Calculated properties

At the PBEsol ΔSCF on r2SCAN+rVV10 geometries level, a surface W atom (bonded to H and 10 W; level with the adsorbate-free surface's top heavy atom; one of 2 alike) beside intact adsorbed Sn(NMe2)4 on bare W(110) surface (θ = 0.88 nm⁻²) (remark: its lab check passed, but had no case like this; at best metastable, as a reacted form is lower) shows a W 4f7/2 core-level binding energy relative to E$_F$ (calibrated against one experimental peak) of 31.18 eV and a W 4f7/2 CLS relative to the substrate component of -0.21 eV.
According to PBEsol ΔSCF on r2SCAN geometries, a W atom (bonded to 1 O at 2.16 Å, 1 Si at 2.61 Å and 8 W at 2.65 to 3.25 Å; 2.0 Å from the defect's centre; in the electrode's outer plane) at an O vacancy (1.7 Å into the amorphous SiO2 from the electrode's outer plane) in a stack of amorphous SiO2 between W(110) electrodes with 1.8 more O per nm² (remark: atoms' shifts narrowly missed their lab check; one small model of the interface; the stack has a lower, rebuilt form) has a Fermi-level-referenced W 4f7/2 binding energy (calibrated with one measured line) of 31.06 eV, a W 4f CLS vs. the average BE in the defect-free electrode interior of -0.10 eV, a tungsten 4f chemical shift excluding final-state screening, referred to the average photoemission line inside the electrode when the defect is not present of -0.05 eV and a final-state contribution to the W 4f core-level shift relative to the mean line inside the electrode without the defect of -0.05 eV.
At the LAK ΔSCF on r2SCAN geometries level, a W atom (bonded to 2 O at 2.08 to 2.09 Å and 7 W at 2.66 to 3.47 Å; 2.8 Å from the defect's centre; in the electrode's outer plane that the polarization points towards) at F on O's site (2.4 Å into the orthorhombic Hf0.5Zr0.5O2 from the electrode's outer plane that the polarization points towards) in a stack of W(001)/Hf$_{0.5}$Zr$_{0.5}$O$_2$ (orthorhombic)/W(001) + 6.0 O/nm² (remark: atoms' shifts narrowly missed their lab check; one small model of the interface; the stack has a lower, rebuilt form) shows a Fermi-level-referenced W 4f7/2 binding energy (calibrated with one measured line) of 31.49 eV and a W 4f CLS vs. the average BE in the defect-free electrode interior of 0.46 eV.
At the PBEsol ΔSCF on r2SCAN+rVV10 geometries level, a W atom (in F4W; bonded to 4 F, and to 2 O of the surface) of the adsorbed product of the step WF5* → WF4* + F* (earlier: WF6 dissociates at its bond to F) on bare wurtzite ZnO(10$\bar{1}$0) surface (θ = 0.75 nm⁻²) (remark: its lab check passed, but had no case like this; its calibration, in a metal, may not carry over; the product may have lower forms; less sure, as electrons probably drifted into a level that the hole pulls down; functionals disagree widely; less sure for a transition metal in a compound) shows a W 4f7/2 binding energy (referenced to the vacuum level of the adsorbate-free surface, calibrated to one measured line) of 40.95 eV.
According to PBEsol ΔSCF on r2SCAN+rVV10 geometries, a W atom (in F4W; bonded to 4 F, and to 2 N of the surface) of reacted WF6 (split into F4W (on N) and 2 × F (on Si)) on bare β-Si$_3$N$_4$ (10$\bar{1}$0) surface (θ = 0.76 nm⁻²) (remark: its lab check passed, but had no case like this; its calibration, in a metal, may not carry over; other products may be lower; less sure, as electrons probably drifted into a level that the hole pulls down; less sure for a transition metal in a compound) has a W 4f7/2 binding energy (referenced to the vacuum level of the adsorbate-free surface, calibrated to one measured line) of 41.44 eV.
At the PBEsol ΔSCF on r2SCAN+rVV10 geometries level, a W atom (bonded to O and 4 Cl, and to Si and Co of the surface) of intact adsorbed WOCl4 on bare CoSi2(111), ending in a Si-Co-Si trilayer (coverage 0.91 per nm²) (remark: its lab check passed, but had no case like this; partly dissociated, with a bond stretched by over 18%; its calibration, in a metal, may not carry over; at best metastable, as a reacted form is lower; less sure for a transition metal in a compound) shows a W 4f7/2 core-level binding energy relative to E$_F$ (calibrated against one experimental peak) of 32.30 eV.